## amorphous-phase InGaZnO₄, Ga atom (bonded to 5 O; 3.78 Å from the defect) at an O vacancy holding two H (charge +2; as one H on metal and a hydroxyl; the missing O was bonded to 2 In and 1 Ga; nearest metals Ga at 1.8 Å, In at 2.1 Å, In at 3.0 Å, Ga at 3.7 Å and Ga at 3.7 Å)
HSE06 on r²SCAN geometries results
remark: such values missed their lab check; a learned potential made the glass
C_Q (e²qQ/h) of ⁷¹Ga: 17.1 MHz